We ran HISS on Be<sub>2</sub>PN<sub>3</sub> (Cmc2<sub>1</sub>, No. 36) (+1.5% uniaxial strain along [001], other dimensions held) and found that its calculated band gap is 7.07 eV. We ran GGA-PBEsol on LaSn<sub>2</sub> (I4<sub>1</sub>/amd, No. 141) and found that its calculated band gap is 0.00 eV. We ran B3PW91 on As<sub>2</sub>SnSe<sub>5</sub> (P1, No. 1) (on the lattice of Sb2SnSe5) and found that its calculated band gap is 2.07 eV. We ran r2SCAN+D3(BJ) on OsHBr<sub>6</sub> (C2/m, No. 12) (at 8 GPa) and found that its calculated band gap is 0.22 eV.